DFT results

Al<sub>3</sub>GaInSb<sub>5</sub>(11-20) in R3m, 4.4 Å film; DFT-HSE06; E<sub>vac</sub> − E<sub>VBM</sub> 5.40 eV
ScLaP<sub>2</sub> in R-3m; DFT-PBEsol; length of lattice vector a 3.982 angstrom; c-axis length 19.37 angstrom; ρ 4.605 g/cc; average nearest-neighbor distance 2.757 angstrom; shortest interatomic distance d<sub>min</sub> 2.701 angstrom
Hf4S5SeTe2 in Pm, sheet, 2 layers; HSE06+D3; calculated bandgap 0.52 eV
Ru<sub>4</sub>Mn<sub>4</sub>Ti<sub>4</sub>ZrHf<sub>3</sub> in P-43m; MACE-MPA-0 (machine-learned potential); v<sub>t</sub> (polycrystal) 2.836 km/s; elastic Debye temperature θ<sub>D</sub> 378.7 K
yttrium dicarbide in C2/m, neutral carbon vacancy (V<sub>C</sub>) (next to 1 C), 24-atom cell, Y-rich; DFT (LDA) (remark: doubtful: it includes the strain energy of another functional's geometry); defect formation enthalpy ΔH<sub>f</sub> 0.67 eV
Ni<sub>3</sub>IrY<sub>2</sub> in R-3m; M11-L; density of states within about 0.4 eV of the Fermi energy 0.702 states/eV per atom
Ag<sub>2</sub>AuPt(010) in C2/m, 5.6 Å film; DFT-r2SCAN; density of states within about 0.2 eV of the Fermi energy 0.293 states/eV per atom
brookite TiO2 in Pbca, (010) surface, 13.8 Å film; SCAN; conduction band minimum below the vacuum level 5.42 eV; vs experimental value: TiO2 (phase not stated): electron affinity 4.1 eV